Computed values

As dangling bond (backed by one As, one Ga and one In) with added SH near the interface of Al2O3 on As-terminated In0.5Ga0.5As(001), 1.3 Å into the In0.5Ga0.5As from interface 2, the lower As-terminated (001) face of In0.5Ga0.5As against Al2O3 / HISS (remark: one site in one model; shallow levels aren't counted; a lower structure may be missing; the passivant also bonds to other atoms; the passivant doesn't stay bonded at the defect; the defect moves or rebonds away from this site; a nearby site is lower; a lower state of another sort isn't counted; its depth differs with its charge) / stable charge with the Fermi level at the VBM of In0.5Ga0.5As: 0.00 e / stable charge with the Fermi level at the CBM of In0.5Ga0.5As: -2 e